Computed values

At the r²SCAN+rVV10 level, the reaction O-SiH3* + H → O-SiH2* + H2 (hydrogen abstraction by a radical; following O-H* + SiH3(NiPr2) → O-SiH3* + HNiPr2; the grafted Si is bonded to one O of the surface) on α-cristobalite SiO2(101) with 4.9 single silanols per nm² (1.63 nm² cell) (remark: not checked against measurements; no other adsorption site was searched) shows an E_ads before reaction (negative = bound) of -0.09 eV.
At the HSE06-D3(BJ)//r²SCAN+rVV10 with a CCSD(T) cluster correction level, the etch step (*Si)3Si(NH2) + HCl(g) → (*Si)2SiCl(NH2) + *SiH (HCl breaking the Si-Si back bond) on slab of Si(111) whose top-layer atoms are each capped with one H (1.15 nm² surface cell) (remark: not checked against measurements) shows an E_ads of the reactant (negative if bound) of -0.24 eV and an energy of reaction (infinitely separated reactants to product) of 0.09 eV.
According to RPBE//r²SCAN+rVV10, the etch step F2(g) → 2 F (together on a further Si), with the surface's Ge-Si and Si-F parted (the first reaction of F2 near the Ge-Si back bond of (*Si)GeF3; once the site has reacted with 2 F2) on (100)-(2×1) Si₀.₅Ge₀.₅ with one F on each dimer atom (reactant-state bonds at one Si centre: r(Si–Si) = 2.35/2.37/2.37 Å, r(Si–Ge) = 2.38 Å, cell area = 1.22 nm²) (remark: not checked against measurements; one random arrangement of the alloy) has a reactant adsorption energy before reaction (negative means binding) of 0.16 eV and a product energy with respect to the separated reactants of -5.84 eV.